{"formula": "clean Cu(111) versus hydroxylated monoclinic ZrO2(-111) with bridging OH at 4.5 per nm²", "case": "initial uptake of tetrakis(dimethylamido)zirconium after the inhibitor (dimethylamino)trimethylsilane (100 Pa; a layer with a one-molecule gap in each cell wherever it stays), precursor supplied at 10 Pa", "xc": "transition-state theory on optB88-vdW//r2SCAN+rVV10 (no better than guessing on published processes)", "remark": "r2SCAN+rVV10 missed its lab check on sticking probabilities; first steps on ideal surfaces, not a film's selectivity; this approach missed its lab check on selectivity", "orders of magnitude by which uptake on Cu(111) is faster than on ZrO2 at 150 °C": 2.9}